With transition-state theory on HSE06-D3(BJ)//r2SCAN+rVV10, we obtain for the reaction O-H* + Si(nPr)Cl3 → O-Si(nPr)Cl2* + HCl (Si(nPr)Cl3 = trichloro(propyl)silane) on amorphous Al2O3 surface bearing 7.2 OH groups per nm² (lateral cell area 1.11 nm², under 10 Pa of gas) (remark: r2SCAN+rVV10 missed its lab check on sticking probabilities; a lower path may exist; an adduct forms first, over the path's highest saddle; includes a surface proton's move; one patch of a glass that a learned potential made; other bonds change too; the slab has a lower form) a log10 of the net rate per site in s⁻¹, ignoring competing reactions (150 °C) of 4.2, a log10 of the net rate per site in s⁻¹, ignoring competing reactions (250 °C) of 3.4, a log10 of the net rate per site in s⁻¹, ignoring competing reactions (350 °C) of 2.6 and a log10 of the net rate per site in s⁻¹, ignoring competing reactions (450 °C) of 1.9.
Calculations on the reaction Ru(tmm)(CO)3 → Ru(tmm)(CO)2* + CO (Ru(tmm)(CO)3 = tricarbonyl(trimethylenemethane)ruthenium) at a full inhibitor layer of (dimethylamino)trimethylsilane (bound by SiMe3(NMe2) + H* → SiC3H9* + C2H7N; 3.1 per nm²) on m-HfO2(-111) with surface hydroxyls present as bridging OH (2.3 nm⁻²) and terminal OH (2.3 nm⁻²) (lateral cell area 1.31 nm², under 10 Pa of gas) with transition-state theory on ωB97M-V//r2SCAN+rVV10 (remark: not checked against measurements; from a constrained structure, not a true saddle; with estimated vibrations) yield a Arrhenius activation energy of the reaction from the adsorbed state (250 °C) of 4.53 eV, a log10 of the rate constant of the reaction from the adsorbed state in s⁻¹ (250 °C) of -30.8 and a log10 of the reaction probability per collision (250 °C) of -44.8.
With optB88-vdW//r2SCAN+rVV10, we obtain for H2 adsorbed on a full inhibitor layer of N,N-dimethylaniline (bound by PhNMe2 → C8H10N* + ½ H2; 2.0 per nm²) on pristine Mo(110) (surface cell area 1.54 nm²) (remark: r2SCAN+rVV10 missed its lab check on layers' densities and losses) a molecular adsorption energy (negative if bound) of -0.09 eV.
Calculations on the reaction Ru(tmm)(CO)3 → Ru(tmm)(CO)2* + CO (Ru(tmm)(CO)3 = tricarbonyl(trimethylenemethane)ruthenium) at a full inhibitor layer of 3-hexyne (bound by hexyne + H* → C6H11*; 3.1 per nm²), less one molecule per cell, on TiN(111), with a full layer of O in the places of the next N, and H on one O in three (1.62 nm² cell) with rev-vdW-DF2//r2SCAN+rVV10 (remark: not checked against measurements; a spectator ligand has slipped on or left its metal) yield a reaction energy (from the separated reactants to the separated products) of 2.81 eV.
With transition-state theory on optB88-vdW//r2SCAN+rVV10, we obtain for the reaction Si(OH)(OtBu)3 → Si(OtBu)3* + OH* (Si(OH)(OtBu)3 = tris(tert-butoxy)(hydroxy)silane) at a full inhibitor layer of butanethiol (bound by BuSH → C4H9S* + ½ H2; 6.1 per nm²) on pristine W(110) (lateral cell area 1.48 nm², under 10 Pa of gas) (remark: not checked against measurements; a surface atom is drawn up, over an unknown barrier; from a constrained structure, not a true saddle; its electronic state is in doubt; with estimated vibrations) a Arrhenius activation energy of the reaction from the adsorbed state (250 °C) of 9.78 eV, a log10 of the rate constant of the reaction from the adsorbed state in s⁻¹ (250 °C) of -82.8 and a log10 of the reaction probability per collision (250 °C) of -95.1.
Calculations on the reaction Ru(EtCp)2 → C14H17Ru* + H* (by C-H scission; Ru(EtCp)2 = bis(ethylcyclopentadienyl)ruthenium) on pristine Ta(110) (surface cell area 1.23 nm²) with r2SCAN+rVV10 (remark: this method missed its lab check on barriers; the adsorbed molecule has a nearly broken bond) yield an activation barrier (from the adsorbed state) of 1.03 eV.
Calculations on HfCl4 adsorbed on a full inhibitor layer of butylphosphonic acid (bound by BuPO3H2 + OH* → PC4H10O3* + H2O; 1.4 per nm²) on amorphous WO3 slab with a surface OH density of 4.1 per nm², modeling the native oxide on tungsten (surface cell area 1.46 nm²) with r2SCAN+rVV10 (remark: not checked against measurements; one patch of a glass that a learned potential made; the adsorbed precursor has a lower state, perhaps behind a barrier) yield a molecular adsorption energy (negative if bound) of -1.20 eV.
Calculations on the reaction aniline → NHPh* + H* (by N-H scission) on Ge(100)-(2×1), with one H on each dimer atom (1.28 nm² cell, gas at 10 Pa) with transition-state theory on rev-vdW-DF2//r2SCAN+rVV10 (remark: this method missed its lab check on sticking probabilities) yield a Arrhenius activation energy of the reaction from the adsorbed state (250 °C) of 0.97 eV, a log10 of the rate constant of the reaction from the adsorbed state in s⁻¹ (250 °C) of 2.1, a log10 of the reverse rate constant in s⁻¹ (250 °C) of 6.9 and a log10 of the forward rate per site in s⁻¹, ignoring the reverse reaction (250 °C) of -7.2.
With r2SCAN+rVV10, we obtain for the reaction O-H* + Ru(EtCp)2 → O-Ru(EtCp)* + EtCpH (Ru(EtCp)2 = bis(ethylcyclopentadienyl)ruthenium) at a full inhibitor layer of bis(dimethylamino)dimethylsilane (bound by SiMe2(NMe2)2 + H* → SiC4H12N* + C2H7N; 1.9 per nm²), less one molecule per cell, on disordered RuO2 layer on Ru(0001), with 3.8 OH per nm² (a model of ruthenium's native oxide) (surface cell area 1.57 nm²) (remark: not checked against measurements; one patch of a glass that a learned potential made) a transition-state energy (relative to the separated reactants) of 0.63 eV, a shift of the transition-state energy by the inhibitor (inhibited less uninhibited surface, each at its best site) of 0.35 eV, a reaction energy (from the separated reactants to the adsorbed products) of 0.33 eV and a reaction energy (from the separated reactants to the separated products) of 0.43 eV.
With transition-state theory on rev-vdW-DF2//r2SCAN+rVV10, we obtain for the reaction [C3H2N2]H* + Ru(EtCp)2 → [C3H2N2]Ru(EtCp)* + EtCpH (Ru(EtCp)2 = bis(ethylcyclopentadienyl)ruthenium) at a full inhibitor layer of imidazole (bound by imidazole → C3H3N2* + ½ H2; 6.1 per nm²) on pristine Cu(111) (lateral cell area 1.48 nm², under 10 Pa of gas) (remark: not checked against measurements; from a constrained structure, not a true saddle; the final products' energy is unknown; with estimated vibrations) a log10 of the net rate per site in s⁻¹, ignoring competing reactions (150 °C) of -52.8, a log10 of the net rate per site in s⁻¹, ignoring competing reactions (250 °C) of -42.9 and a log10 of the net rate per site in s⁻¹, ignoring competing reactions (350 °C) of -36.0.
With transition-state theory on HSE06-D3(BJ)//r2SCAN+rVV10, we obtain for HfCl4 adsorbed on a full inhibitor layer of butanethiol (bound by BuSH + OH* → C4H9S* + H2O; 5.8 per nm²) on hydroxylated (0001) surface of hexagonal La2O3 with 10.0 OH groups per nm² (surface cell area 1.20 nm²) (remark: not checked against measurements; the slab has a lower form; the surface has many forms, and lower ones may exist; with estimated vibrations) a log10 of the rate constant of molecular desorption in s⁻¹ (150 °C) of 12.8.
Calculations on HfCl4 adsorbed on a full inhibitor layer of (dimethylamino)trimethylsilane (bound by SiMe3(NMe2) + H* → SiC3H9* + C2H7N; 2.5 per nm²), less one molecule per cell, on α-cristobalite SiO2(101) with 4.9 single silanols per nm² (1.63 nm² cell, gas at 10 Pa) with transition-state theory on optB88-vdW//r2SCAN+rVV10 (remark: not checked against measurements; with estimated vibrations) yield a log10 of the equilibrium fractional coverage by the intact molecule, ignoring reactions (250 °C) of -2.4.
With rev-vdW-DF2//r2SCAN+rVV10, we obtain for the reaction [C6H5N]H* + MoO2Cl2 → [C6H5N]MoOCl2(OH)* at a full inhibitor layer of aniline (bound by aniline → C6H6N* + H*; 3.6 per nm²) on CoSi2(111) (bare, Si-Co-Si termination) (surface cell area 1.10 nm²) (remark: not checked against measurements; an unconfirmed saddle) a transition-state energy (relative to the separated reactants) of 1.12 eV and an activation barrier (from the adsorbed state) of 1.64 eV.
Calculations on the reaction O-H* + Ru(tmm)(CO)3 → O-Ru(CO)3(tmm·H)* (Ru(tmm)(CO)3 = tricarbonyl(trimethylenemethane)ruthenium) at a full inhibitor layer of (dimethylamino)trimethylsilane (bound by SiMe3(NMe2) + H* → SiC3H9* + C2H7N; 3.3 per nm²), less one molecule per cell, on Si-OH/Ge-H-terminated Si0.5Ge0.5(100), every dimer having OH on its Si and H on its Ge, on alternate sides of the row (lateral cell area 1.22 nm², under 10 Pa of gas) with transition-state theory on optB88-vdW//r2SCAN+rVV10 (remark: not checked against measurements; one random arrangement of the alloy; the product can fall back, so it assumes a further step that takes 1 s; with estimated vibrations) yield a log10 of the net rate per site in s⁻¹, ignoring competing reactions (150 °C) of -12.2, a log10 of the net rate per site in s⁻¹, ignoring competing reactions (250 °C) of -12.6 and a log10 of the net rate per site in s⁻¹, ignoring competing reactions (350 °C) of -12.9.
With optB88-vdW//r2SCAN+rVV10, we obtain for the reaction Mo(C6H6)(C6H5)* + H2 → Mo(C6H5)(H2)* + C6H6 (with the co-reactant's H-H bond parted) on Cu2O(100) with 5.6 bridging OH per nm² (a model of copper's native oxide), carrying the product of Mo(C6H6)2 → C12H11Mo* + H* (by C-H scission) (surface cell area 1.43 nm²) (remark: not checked against measurements; the precursor's own reaction is doubtful) a reaction energy (from the separated reactants to the separated products) of 1.41 eV.
With r2SCAN+rVV10, we obtain for the reaction [C2H3O2]* + HfCp2Me2 → Me* + [C2H3O2]Hf(C5H5)2Me* (HfCp2Me2 = bis(cyclopentadienyl)dimethylhafnium) at a full inhibitor layer of acetic acid (bound by AcOH → C2H3O2* + ½ H2; 7.6 per nm²), less one molecule per cell, on pristine Ru(0001) (surface cell area 1.57 nm²) (remark: not checked against measurements; a product has no bond to the surface, and might desorb) a reaction energy (from the separated reactants to the adsorbed products) of -1.12 eV.
Calculations on the reaction O-[C5H13O2Si]* + MoCl5 → O-MoCl4* + [C5H13O2Si]Cl at a full inhibitor layer of trimethoxy(propyl)silane (bound by Si(nPr)(OMe)3 + H* → SiC5H13O2* + CH4O; 1.6 per nm²), less one molecule per cell, on amorphous Ta2O5 surface bearing 4.7 OH groups per nm² (lateral cell area 1.27 nm², under 10 Pa of gas) with transition-state theory on optB88-vdW//r2SCAN+rVV10 (remark: not checked against measurements; a higher saddle may lie on the way; from a constrained structure, not a true saddle; one patch of a glass that a learned potential made; other bonds change too; the slab has a lower form; with estimated vibrations) yield a log10 of the net rate per site in s⁻¹, ignoring competing reactions (250 °C) of -16.7, a log10 of the net rate per site in s⁻¹, ignoring competing reactions (400 °C) of -12.8 and a log10 of the net rate per site in s⁻¹, ignoring competing reactions (550 °C) of -10.6.
With r2SCAN+rVV10, we obtain for the reaction Ru(tmm)(CO)3 → Ru(tmm)(CO)2* + CO* (Ru(tmm)(CO)3 = tricarbonyl(trimethylenemethane)ruthenium) at a full inhibitor layer of butylphosphonic acid (bound by BuPO3H2 → PC4H10O3* + ½ H2; 4.8 per nm²), less one molecule per cell, on bare Pt(111) (1.67 nm² cell) (remark: the reference layer relaxed to a lower form) a reacting Ru-C distance at the transition state of 2.38 Å, a reacting Ru-Pt distance at the transition state of 2.77 Å and a reacting C-Pt distance at the transition state of 1.88 Å.
Calculations on the reaction O-[C4H12NSi]* + Hf(NMe2)4 → O-Hf(NMe2)3* + [C4H12NSi]NMe2 (Hf(NMe2)4 = tetrakis(dimethylamido)hafnium) at a full inhibitor layer of bis(dimethylamino)dimethylsilane (bound by SiMe2(NMe2)2 + H* → SiC4H12N* + C2H7N; 2.0 per nm²) on amorphous MoO3 with 4.1 OH per nm² (a model of molybdenum's native oxide) (1.46 nm² cell) with HSE06-D3(BJ)//r2SCAN+rVV10 (remark: not checked against measurements; a structure isn't fully relaxed; one patch of a glass that a learned potential made) yield a reaction energy (from the separated reactants to the adsorbed products) of -1.43 eV.
Calculations on the reaction Ru(C6H6)(chd) → Ru(C6H6)* + chd (Ru(C6H6)(chd) = (benzene)(1,3-cyclohexadiene)ruthenium) on hydroxylated monoclinic ZrO2(-111) facet bearing 4.5 bridging OH groups per square nanometer (lateral cell area 1.33 nm², under 10 Pa of gas) with transition-state theory on HSE06-D3(BJ)//r2SCAN+rVV10 (remark: r2SCAN+rVV10 missed its lab check on sticking probabilities; a lower path may exist) yield a Arrhenius activation energy of the reaction from the adsorbed state (250 °C) of 2.04 eV, a log10 of the rate constant of the reaction from the adsorbed state in s⁻¹ (250 °C) of -6.9, a log10 of the reverse rate constant in s⁻¹ (250 °C) of 6.0 and a log10 of the reaction probability per collision (250 °C) of -14.5.
Calculations on MoCl5 adsorbed on Si(110), with one H on each top Si atom (1.25 nm² cell) with transition-state theory on r2SCAN+rVV10 (remark: not checked against measurements) yield a Arrhenius activation energy of molecular desorption (250 °C) of 0.38 eV, a log10 of the prefactor of molecular desorption in s⁻¹ (250 °C) of 16.6, a log10 of the rate constant of molecular desorption in s⁻¹ (150 °C) of 12.1 and a log10 of the rate constant of molecular desorption in s⁻¹ (250 °C) of 13.0.
With transition-state theory on r2SCAN+rVV10, we obtain for the reaction Hf(NO3)4 → HfN2O7* + NO2* + NO3* (in which further bonds part too) on bare cubic TaN(100), distorted (lateral cell area 1.54 nm², under 10 Pa of gas) (remark: this method missed its lab check on sticking probabilities; a lower, reacted state exists; a structure isn't fully relaxed; an upper limit; no saddle was found; the ideal slab's distortion is peculiar to this cell) a log10 of the reaction probability per collision (250 °C) of 0.0.
Calculations on the reaction C6H11O* + H2O → C6H12O + OH* at a full inhibitor layer of 3-hexyne (bound by hexyne + H* → C6H11*; 2.8 per nm²) on Co native oxide surface model: wurtzite CoO(0001), 5.7 OH/nm², all bridging (surface cell area 1.40 nm²) with r2SCAN+rVV10 yield a length of the new O-Co bond in the product of 1.99 Å.
Calculations on the reaction Ru(dmbd)(CO)3 → C9H9O3Ru* + H* (by C-H scission; Ru(dmbd)(CO)3 = tricarbonyl(2,3-dimethylbutadiene)ruthenium) on bare WC(0001), ending in W (0.88 nm² cell, gas at 10 Pa) with transition-state theory on optB88-vdW//r2SCAN+rVV10 (remark: r2SCAN+rVV10 missed its lab check on sticking probabilities; a lower path may exist; crowded by its periodic images; with estimated vibrations) yield a log10 of the net rate per site in s⁻¹, ignoring competing reactions (150 °C) of 4.0, a log10 of the net rate per site in s⁻¹, ignoring competing reactions (250 °C) of 4.1, a log10 of the net rate per site in s⁻¹, ignoring competing reactions (350 °C) of 4.1 and a log10 of the net rate per site in s⁻¹, ignoring competing reactions (450 °C) of 4.1.